DFT-PBEsol gives diffusion of the Si vacancy along the (011) twin boundary in MnP-type NiSi (remark: not checked against measurements) an energy change on moving the defect from bulk NiSi to the boundary (negative if energetically favourable) of -0.29 eV.